{"formula": "4H-SiC", "sg": "P63mc", "case": "Cl(C) center, 4H polytype, charge 0, spin 1/2, on the hexagonal site of C, about Cs symmetry, nucleus: C with 4 Si at 1.83 to 1.90 Å, 1.83 Å from the atom with the most spin", "xc": "hybrid DFT (HSE06)", "¹³C Fermi contact term a [MHz]": 22.1, "anisotropic ¹³C HFC A_aniso (A∥ = A_iso + 2A_aniso) [MHz]": 2.63, "integrated spin magnetization in the atom's Voronoi volume [electrons]": 0.034, "s-orbital spin population in the atom's PAW sphere [electrons]": 0.003, "integrated p spin density inside the atomic PAW sphere [electrons]": 0.007}